At the MN15 level, ordered RbInSe0.5S1.5 (Pm) (remark: doubtful: it includes the strain energy of another functional's geometry) shows a mixing energy relative to RbInS2 and RbInSe2 in the R-3m structure of 7.933 meV per atom. According to LDA, RbInSeS (P2/m) (remark: doubtful: it includes the strain energy of another functional's geometry) has a mixing energy relative to RbInS2 and RbInSe2 in the R-3m structure of 13.44 meV per atom.